Computed values

Task: estimate the RPBE//rev-vdW-DF2 result for SiCl2 adsorbed on the Ru(0001) surface precovered with 15.7 × 10^14 Si atoms/cm² (in-plane cell area 1.02 nm²) (remark: the same calculation in rev-vdW-DF2 missed its lab check on clean surfaces; the layer is metastable).
Answer: adsorbate binding energy (negative = attractive) -1.42 eV and change in adsorption energy relative to the clean surface (positive = weaker binding) 1.07 eV

Q: What does rev-vdW-DF2 give for SiH2Cl2 adsorbed on bare Cu(100) (coverage 0.99 per nm², intact) (remark: the same calculation in r2SCAN+rVV10 missed its lab check; at best metastable, as a reacted form is lower in r2SCAN+rVV10)?
A: The electronic adsorption energy ΔE_ads, exothermic negative is -0.59 eV.

Q: What does rev-vdW-DF2//r²SCAN+rVV10 give for TaF5 adsorbed on the amorphous Al2O3 surface carrying 7.2 OH per square nanometre (adsorbed without dissociation, 0.90/nm²) (remark: not checked against measurements; one small patch, and a learned potential made the glass; counts from the monomer, though the vapour can be largely dimers; the surface is metastable, as it has a lower form; a bond of the surface opens)?
A: The electronic adsorption energy ΔE_ads, exothermic negative is -1.99 eV.

Q: What does r²SCAN+rVV10 give for CO adsorbed on 4H-SiC(0001), with one H on each top Si atom (coverage 1.02 per nm², intact) (remark: not checked against measurements)?
A: The electronic adsorption energy ΔE_ads, exothermic negative is -0.07 eV.

Task: estimate the rev-vdW-DF2 result for Si-terminated TiSi(210) (lattice constants b < c < a) with adsorbed C2H6 (remark: this method missed its lab check).
Answer: adsorbate binding energy (negative = attractive) -0.37 eV and ΔEf [CH4(g)/H2(g) reference] 0.35 eV

Q: What does rev-vdW-DF2//r²SCAN+rVV10 give for HfCl4 on unpassivated GaN(10-10) (adsorbed without dissociation, 1.01/nm²) (remark: not checked against measurements)?
A: The electronic adsorption energy ΔE_ads, exothermic negative is -3.43 eV.

Task: estimate the ωB97M-V//r²SCAN+rVV10 result for HF adsorbed on amorphous Si3N4 with 4.3 F and 4.3 NH per nm² (adsorbed without dissociation, 0.86/nm²) (remark: not checked against measurements; one small patch, and a learned potential made the glass; the surface is metastable, as it has a lower form).
Answer: electronic adsorption energy ΔE_ads, exothermic negative -0.54 eV

Q: What does r²SCAN+rVV10 give for tBuCOOH adsorbed on bare Mo(110) (coverage 0.89 per nm², intact) (remark: this method missed its lab check)?
A: The electronic adsorption energy ΔE_ads, exothermic negative is -2.17 eV.

Task: estimate the HSE06-D3//r²SCAN+rVV10 result for atomic N adsorbed on a free monolayer of WS2 (coverage 0.72 per nm²) (remark: not checked against measurements; at best metastable, as a reacted form is lower in r2SCAN+rVV10).
Answer: electronic adsorption energy ΔE_ads, exothermic negative -0.91 eV and adsorption energy relative to ½ N2 4.00 eV

Q: What does RPBE//rev-vdW-DF2 give for SiCl3OC(CH3)(CHC(CH3)(O)) adsorbed on Co/Si-terminated CoSi(100) (remark: the same calculation in rev-vdW-DF2 missed its lab check; a lower, chelated state may have been missed)?
A: The adsorbate binding energy (negative = attractive) is 0.00 eV and the formation energy, gas references CH4, H2O, SiH4, HCl and H2 is 4.04 eV.

Task: estimate the r²SCAN+rVV10//rev-vdW-DF2 result for CH3NCH2 on Co(0001) (remark: the same calculation in rev-vdW-DF2 missed its lab check).
Answer: adsorbate binding energy (negative = attractive) -1.68 eV and formation energy (gas-phase references: CH4, NH3, H2) 1.81 eV

Task: estimate the rev-vdW-DF2//r²SCAN+rVV10 result for SiHMe3 adsorbed on dried amorphous SiO2, with strained, exposed Si and 1.4 free OH per nm² (adsorbed without dissociation, 0.69/nm²) (remark: the same calculation in r2SCAN+rVV10 missed its lab check; one small patch, and a learned potential made the glass; the surface is metastable, as it has a lower form; at best metastable, as a reacted form is lower in r2SCAN+rVV10).
Answer: electronic adsorption energy ΔE_ads, exothermic negative -0.55 eV

Task: estimate the rev-vdW-DF2 result for Co(CO)3(NO) adsorbed on bare Ir(111) (coverage 0.98 per nm², intact) (remark: the same calculation in r2SCAN+rVV10 missed its lab check; at best metastable, as a reacted form is lower in r2SCAN+rVV10).
Answer: electronic adsorption energy ΔE_ads, exothermic negative -3.19 eV

Q: What does vdW-DF2 give for nitrogen atom bound to the bare rhodium(111) surface (1.01 adsorbates per nm²) (remark: the same calculation in r2SCAN+rVV10 missed its lab check)?
A: The electronic adsorption energy ΔE_ads, exothermic negative is -5.16 eV and the adsorption energy relative to ½ N2 is -0.04 eV.

Q: What does r²SCAN+rVV10 give for SiH(NMe2)3 adsorbed on bare β-Ga2O3(010) (adsorbed without dissociation, 0.73/nm²) (remark: not checked against measurements; the surface is metastable, as it has a lower form; at best metastable, as a reacted form is lower in r2SCAN+rVV10)?
A: The electronic adsorption energy ΔE_ads, exothermic negative is -3.38 eV.

Q: What does RPBE-D3//r²SCAN+rVV10 give for NF3 on fluorinated wurtzite ZnO(10-10), surface F density 11.9 × 10¹⁴ cm⁻² (adsorbed without dissociation, 0.75/nm²) (remark: not checked against measurements; the surface is metastable, as it has a lower form; at best metastable, as a reacted form is lower in r2SCAN+rVV10)?
A: The electronic adsorption energy ΔE_ads, exothermic negative is -0.02 eV.